Crystal, Space group, System, Method, Cohesive energy [eV per atom], experiment
delafossite CuFeO2, R-3m, -, r²SCAN, 4.78, -
Ba1 In2 La2 S7, #55, -, r²SCAN, 4.77, -
rocksalt SnTe, -, cell and ions relaxed in r2SCAN+rVV10, RPA, 3.05, cohesive energy 568 kJ/mol (heats of formation)
beta-Na₂S₂, #194, at the r²SCAN equilibrium geometry, AFQMC, 3.08, -
HfRh3, Pm-3m, -, r²SCAN, 6.47, -
CuAs2O4, P42/mbc, -, r²SCAN, 4.13, -
zincblende CuF, -, at the r²SCAN equilibrium geometry, RPA, 2.94, -
Cs2 Hg1 Se8 Sn3, #19, -, r²SCAN, 2.99, -
cubic Laves phase ZrCr₂, -, -, r²SCAN, 4.09, -
kagome-staircase Ni₃V₂O₈, -, -, r2SCAN+rVV10, 5.65, -
Ba1 O9 Te4, #15, -, r²SCAN, 4.07, -
C15 ScNi₂, -, at the r²SCAN equilibrium geometry, RPA, 4.63, -